First-principles data

Compound; Symmetry; Theory; Formation energy from the elements [eV/atom]
CdGa₂SiAs₄; #121; HSE06; -0.33
Be2Zn2CdSSe4; Imm2; PBEsol; -0.69
RbScGaF₇; #38; SevenNet-l3i5 (machine-learned potential); -3.22
Sc₅AuCu₄; #123; PBEsol; -0.38